Computed values

Compound	Case	Theory	Bader charge on Rh for defect charge state q = +1 [e]	Bader charge on Rh for defect charge state q = 0 [e]	Bader charge on Rh for defect charge state q = -2 [e]	Bader charge on Rh for defect charge state q = -3 [e]
galena (lead monosulfide)	Rh dopant on a Pb site	r²SCAN+rVV10	0.68	0.58	0.04	-0.14